{"compound": "ordered Hg0.25Zn0.75S0.5Se0.5", "space_group": "Cmm2, no. 35", "method": "evGW@r²SCAN", "calculated band gap Eg [eV]": 2.02}
{"compound": "ScInZr2N4", "space_group": "Cmmm", "method": "HISS", "calculated band gap Eg [eV]": 0.00}
{"compound": "α-V2O5", "space_group": "Pmmn, no. 59", "system": "biaxially strained by +3% in the (100) plane", "expt.": "unstrained V2O5 (Pmmn): band gap 2.34 eV", "method": "HSE06", "calculated band gap Eg [eV]": 3.58}
{"compound": "WMo2STe3Se2", "space_group": "Cm, no. 8", "system": "biaxially strained by +3% in the (001) plane", "method": "RS-DDH", "calculated band gap Eg [eV]": 0.86}
{"compound": "ordered V3Sn0.5Ge0.5", "space_group": "Pm-3, no. 200", "method": "PBEsol+DMFT", "calculated band gap Eg [eV]": 0.00}
{"compound": "HfAuCuIn", "space_group": "F-43m", "method": "r²SCAN+rVV10", "calculated band gap Eg [eV]": 0.00}
{"compound": "Ta4W3", "space_group": "I4/mmm, no. 139", "method": "LDA", "calculated band gap Eg [eV]": 0.00}
{"compound": "Nb4Co3Ir", "space_group": "I4/mmm, no. 139", "method": "MGGAC", "calculated band gap Eg [eV]": 0.00}
{"compound": "Ag2CaO4", "space_group": "I41/a, no. 88", "method": "HSE06", "calculated band gap Eg [eV]": 2.48}
{"compound": "RbTe", "space_group": "Pbam, no. 55", "method": "SG4", "calculated band gap Eg [eV]": 0.87}
{"compound": "Sc4AsTe3", "space_group": "Cmmm, no. 65", "method": "HSE06", "calculated band gap Eg [eV]": 0.00}
{"compound": "S", "space_group": "C2221, no. 20", "expt.": "S (native sulfur, Fddd): band gap 2.6 eV (approximate)", "method": "rev-vdW-DF2", "calculated band gap Eg [eV]": 1.64}
{"compound": "CaNi4O8", "space_group": "R-3m, no. 166", "method": "HSE03", "remark": "doubtful", "calculated band gap Eg [eV]": 1.41}
{"compound": "YRh2PtB", "space_group": "P4/mmm, no. 123", "method": "optB88-vdW", "calculated band gap Eg [eV]": 0.00}
{"compound": "Ga5AlAs4Sb2", "space_group": "P3m1", "method": "HLE17", "calculated band gap Eg [eV]": 0.00}
{"compound": "tetragonal SrHfO3", "space_group": "I4/mcm", "expt.": "SrHfO3 (cubic perovskite, Pm-3m): band gap 6.1 eV", "method": "r²SCAN0", "calculated band gap Eg [eV]": 6.78}
{"compound": "LuSb2O4Cl", "space_group": "P4/mmm, no. 123", "system": "biaxially strained by +0.8% in the (100) plane", "method": "HSE06", "calculated band gap Eg [eV]": 1.80}
{"compound": "Co4N", "space_group": "Pm-3m", "system": "+3% biaxial strain in the (111) plane, other dimensions held", "method": "r²SCAN+rVV10", "calculated band gap Eg [eV]": 0.00}
{"compound": "ordered W0.25Mo0.75S1.5Te0.5", "space_group": "P3m1, no. 156", "system": "biaxially strained by +1.2% in the (0001) plane", "method": "HSE06", "calculated band gap Eg [eV]": 0.65}
{"compound": "In2ZrF6", "space_group": "P-3m1, no. 164", "method": "MS2", "calculated band gap Eg [eV]": 3.00}
{"compound": "MgZnGeO4", "space_group": "Imma, no. 74", "method": "HLE16", "calculated band gap Eg [eV]": 3.36}
{"compound": "AlN", "space_group": "F-43m", "system": "+1.5% uniaxial strain along [111]", "expt.": "unstrained AlN (zinc blende, F-43m): band gap 5.34 eV (indirect)", "method": "GW (G₀W₀@HSE06)", "calculated band gap Eg [eV]": 5.28}
{"compound": "Sc6AlSn", "space_group": "P4/mmm, no. 123", "method": "SCAN", "calculated band gap Eg [eV]": 0.00}
{"compound": "ordered In0.25Al0.75As0.25Sb0.75", "space_group": "Cm, no. 8", "system": "under 3 GPa pressure", "method": "PBE0-1/3", "calculated band gap Eg [eV]": 2.16}